DFT results

compound  case  functional  remark  thermochemical threshold energy at 0 K [eV]
the gas-phase dissociative electron attachment e⁻ + GeH(OMe) → GeH + OCH3⁻  -  PBE0-D3(BJ)//ωB97X-D3(BJ)  not checked against measurements  2.23
the gas-phase dissociative electron attachment e⁻ + TiCpBr → TiCp + Br⁻  -  B2GP-PLYP-D3(BJ)//ωB97X-D3(BJ)  not checked against measurements; a ground state's spin is unsure  1.67
gas-phase dissociative ionization e⁻ + StBu → (CH3)2CS⁺ + CH3 + 2 e⁻  parent molecule: tert-butanethiyl radical  B2GP-PLYP-D3(BJ)//ωB97X-D3(BJ)  not checked against measurements  9.74
the gas-phase dissociative ionization e⁻ + MoCl3(NCMe) → MoCl3 + MeCN⁺ + 2 e⁻  NCMe: acetonitrile  PBE0-D3(BJ)//ωB97X-D3(BJ)  not checked against measurements  12.60
gas-phase dissociative electron attachment e⁻ + Co(CO)2(NO)(NCMe) → Co(CO)2(NCMe) + NO⁻  NCMe: acetonitrile  B2GP-PLYP-D3(BJ)//ωB97X-D3(BJ)  not checked against measurements; spin-contaminated  1.92
gas-phase electron-impact dissociative ionization GeCl$_{3}$(OCH$_{2}$CF$_{3}$) + e⁻ → Cl⁺ + GeCl$_{2}$(OCH$_{2}$CF$_{3}$) + 2e⁻  -  ωB97M-V//ωB97X-D3(BJ)  not checked against measurements  16.79
the gas-phase dissociative ionization e⁻ + CH2FCF3 → CF3CH2⁺ (rearranged) + F + 2 e⁻  parent molecule: 1,1,1,2-tetrafluoroethane  r2SCAN-D4//ωB97X-D3(BJ)  -  13.56
gas-phase dissociative ionization e⁻ + CoCp(N2) → CoCp + N2⁺ + 2 e⁻  -  ωB97M-V//ωB97X-D3(BJ)  not checked against measurements  16.82
e + W(CF$_{3}$)F$_{5}$ → CF$_{3}$ + WF$_{5}$+ + 2e (dissociative ionization, gas phase)  -  PBE0-D3(BJ)//ωB97X-D3(BJ)  not checked against measurements  10.68
loss of neutral SiCl$_{3}$ on electron ionization of gaseous SiCl$_{3}$(NiPr$_{2}$) to leave a rearranged NiPr$_{2}$⁺ cation and 2 free electrons  -  PBE0-D3(BJ)//ωB97X-D3(BJ)  not checked against measurements  9.06
gas-phase dissociative electron attachment e⁻ + BMe2(OH) → BMe(OH) + CH3⁻  -  CCSD(T)//ωB97X-D3(BJ)  not checked against measurements  4.33
NbO⁻ formation through loss of neutral OH in DEA to gaseous NbO(OH)  -  B2GP-PLYP-D3(BJ)//ωB97X-D3(BJ)  not checked against measurements; spin-contaminated  3.66